Computed values

| compound | space group | case | functional | result |
|---|---|---|---|---|
| La16VCu15Sb32 | I-42m | - | r2SCAN+rVV10 | shear elastic modulus 36 GPa; tensile modulus 92 GPa |
| (001) Na₂BaGeO₄ surface | I-42m, tetragonal | - | DFT-r2SCAN | specific surface energy 0.86 J m-2 |
| Au2InGaO4 | P-3m1 | - | DFT-r2SCAN | bulk elastic modulus 155 GPa |
| Ti5Si3 | P63/mcm | - | RPBE | H adsorption energy (RPBE) -1.20 eV |
| SnS₃ | P2₁/m, monoclinic | - | optB86b-vdW | ρ_calc 3.71 g cm⁻³; ΔE vs. competing phases 103 meV/atom |
| K₂ZrO₃ | Pnma, orthorhombic | - | DFT-HSE06 | computed direct band gap 5.29 eV |
| La2CdO4 | C2/m | - | DFT-HSE06 | volume per atom 17.5 Å3/atom |
| Si₂Te | P-1, triclinic | scheme: MBD, parts: layers | HSE06+TS (on r2SCAN+U+rVV10's structures) | exfoliation energy per unit area (HSE06+TS-vdW) 24.8 meV/Å^2 |
| AgHg₂AlS₄ | I-42m, tetragonal | - | DFT-HSE06 | computed VBM–CBM gap 1.58 eV |
| Y₃SbO₇ | Cmcm, orthorhombic | wavelength: 193, thickness: 1000, diameter: 30, bias: 2, gap: HSE06, bands: semilocal | a photodiode's simulation (drift-diffusion, with HSE06's gap and AMSET on r2SCAN's bands) | photodiode 3 dB bandwidth 6.93 GHz; QE at 193 nm 100 %; efficiency-bandwidth product 6.93 GHz; photodiode saturation current density 2020.2 A/cm² |
| Ni₅O₄(AsO₄)₂ | C2/m, monoclinic | - | DFT-r2SCAN | bulk elastic modulus 119 GPa |
| Ag6SnO4(SO4) | I41/amd | - | DFT-r2SCAN | shear elastic modulus 16 GPa; tensile modulus 44 GPa |
| SbO(PO₄) | C2/c, monoclinic | - | DFT-r2SCAN | shear elastic modulus 52 GPa; tensile modulus 133 GPa |
| MgNiGeO4 | Imma | - | r2SCAN+U | ρ_calc 5.21 g cm⁻³; ΔE vs. competing phases -9 meV/atom |
| Co₈Al | I4/mmm, tetragonal | - | DFT-r2SCAN | net spin moment 1.53 μ_B/atom |
| TiVIr₂ | Cmcm, orthorhombic | neutral vanadium monovacancy (v_V) | DFT-r2SCAN | total magnetic moment change ΔM upon vacancy formation 0.63 Bohr magnetons |